Calculated properties

| compound | symmetry | case | method | remark | result |
|---|---|---|---|---|---|
| NiNd2O4 | I4/mmm | - | LAK | - | magnetization M 0.86 μB/atom |
| Cr2Mo2CN3 | P3m1 | - | PBE | doubtful | D(E) averaged from about 0.2 eV below to about 0.2 eV above EF 0.479 states/eV per atom |
| InSc5N6 | C2/m | - | SCAN | - | average electron effective mass 0.36 m0 |
| Al3In2P2As3 | R3m | pressurized to 2 GPa | r2SCAN | - | volume strain εV -2.576 % |
| Cu2TaNbO6 | R3 | - | MACE-MPA-0 (machine-learned potential) | without LO-TO splitting | ω_max(Γ) 772 cm⁻¹ |
| MoWTa | Fmm2 | (001) in-plane biaxial strain of -3% | MACE-MPA-0 (machine-learned potential) | - | V/N 16.2 Å³/atom |
| Ga3InAs2Sb2 | Pm | (001) in-plane biaxial strain of -2% | PET-OMat-S (machine-learned potential) | - | elastic strain energy 7.314 meV atom⁻¹; average in-plane stress (tensile positive) -2.077 GPa |
| ordered LiCl0.5Br0.5 | P3m1 | +2% biaxial (0001) strain at constant perpendicular cell length | revPBE+D3(BJ) | without LO-TO splitting | ω_max(Γ) 369 cm⁻¹ |
| FePd3PtNi3 | P-4m2 | - | PET-OMat-S (machine-learned potential) | - | C44 88.79 GPa |
| Pb2ScSbO6 | Imm2 | (100) in-plane biaxial strain of -2.4% | PBE | doubtful | average electron effective mass 0.34 m0 |
| Ir3TaLi4O8 | R-3m | - | PBEsol | doubtful | magnetization M 0.12 μB/atom |
| MoWSe2Te2 | P-6m2 | - | PBE+D3(BJ) | - | lowest ω_opt(Γ) (< 0 if imaginary) 30.67 cm⁻¹ |